formula, system, functional, remark, thermodynamic transition level ε(+3/+2) relative to the valence band maximum of amorphous InGaZn4O7 [eV], E_CBM(a-InGaZn4O7) − ε(+3/+2) [eV], thermodynamic transition level ε(+3/+2) relative to the valence band maximum of amorphous Al2O3 [eV], E_CBM(a-Al2O3) − ε(+3/+2) [eV]
near-interfacial Ag_i defect in an a-Al2O3/a-InGaZn4O7 stack, "on the amorphous InGaZn4O7 side of interface 1 at 0.1 Å, 4 O neighbours in the +3 state and 4 O + 1 Zn in the +1 state", HSE06 hybrid DFT, one site in one model; the glass itself may hold the carrier; not converged with the cell's size; its depth differs with its charge, 0.55, 1.93, 0.40, 5.04